{"compound": "Ta3WC4", "space_group": "Pm-3m", "method": "r²SCAN", "crystal density [g/cm3]": 14.73, "E_compound − E_competing phases [meV per atom]": 123, "cohesive energy (E_coh) [eV atom⁻¹]": 8.22, "DOS(E_F) [per eV per atom]": 0.35}
{"compound": "LaHBr", "space_group": "R-3m", "method": "vdW-DF-cx", "atomic volume [Å3/atom]": 23.9}
{"compound": "SH/Si(111)", "method": "LDA", "remark": "counted from the hydrogen-terminated face", "Δ(surface stress) [N/m]": 0.190}
{"compound": "Hg2BeF6", "space_group": "C2/c", "method": "r²SCAN+rVV10", "conduction-band effective mass [mₑ]": 0.40}